According to SCAN, InAl₃AsSb₃ [P3m1] has a cell volume per atom of 29.1 Å³/atom. According to PBE+U, LiAg₂NiO₃ [P1] has a cell volume per atom of 13.4 Å³/atom. At the PBEsol level, K₂BaIrO₅ [Immm] (4 GPa) shows a cell volume per atom of 14.9 Å³/atom. According to LDA, Zn₅SeTe₄ [Cm] (+1% [001] uniaxial strain) has a cell volume per atom of 26.8 Å³/atom. According to PBEsol, Pt₂Ni₂GeSi [P4mm] has a cell volume per atom of 13.0 Å³/atom. According to r²SCAN, Pt₆AlIn [I4/mmm] has a cell volume per atom of 15.5 Å³/atom. According to MACE-MPA-0 (machine-learned potential), Ga₂AlB₂As₅ [Cm] (ε_biax = +1% in the (010) plane) has a cell volume per atom of 19.7 Å³/atom. According to r²SCAN+SOC, Sc₅Ga₄ [C2/m] has a cell volume per atom of 19.6 Å³/atom. According to r²SCAN+D3(BJ), Ne [Im3̄m] (ε_biax = +3% in the (001) plane) (remark: doubtful: two programs disagree under rVV10) has a cell volume per atom of 17.6 Å³/atom. According to PBEsol, Hf₆NO [P3̄] (ε_biax = +2% in the (0001) plane) has a cell volume per atom of 17.3 Å³/atom. At the r²SCAN+SOC level, ZrIrAs [P42/mmc] shows a cell volume per atom of 19.6 Å³/atom. At the r²SCAN+D3(BJ) level, HfSn₃S₄Se₂Te₂ [Cm] (ε_biax = -2.4% in the (001) plane) shows a cell volume per atom of 25.4 Å³/atom.